At the r2SCAN+D3(BJ) level, CaGa₄O₇ in C2/c (remark: doubtful: it includes the strain energy of another functional's geometry) shows an energy of formation of -2.33 eV/atom.
According to PET-OMat-S (machine-learned potential), O₈Ti₃V in Immm has a volume of 10.6 Å³/atom.
At the r2SCAN+D3(BJ) level, an ultrathin sheet of Hf₂S₁₀Ti₂Zr in C2/m (1 layer) shows an ionization energy of 6.47 eV.
At the DFT-PBEsol level, the Hf_Nb defect in pyrochlore KNbO₃ (1 in 8) (remark: doubtful: the moment doesn't fit the electron count, so bands are partly filled on this k-mesh) shows a calculated widest gap near the Fermi level of 3.281 eV and a calculated gap between filled and empty levels of 0.000 eV.